Computed values

PET-OMat-S (machine-learned potential) gives Co4IrPtNi2Si8 in #8 a Voigt–Reuss–Hill shear modulus of 78.04 GPa, a Young's modulus (Voigt–Reuss–Hill average) of 204.8 GPa, a maximum zone-centre vibrational frequency of the computational cell of 449.2 cm⁻¹ and a mixing enthalpy with respect to Pm Co2PtNiSi4 and Pm Co2IrNiSi4 of 0.750 meV per atom.
In experiments on NbN (phase not stated), the work function is 3.92 eV. PBEsol predicts that the (10-10) face of delta′-NbN in #194 (thickness t = 7.7 Å) has an E_vac − E_F of 3.7 eV.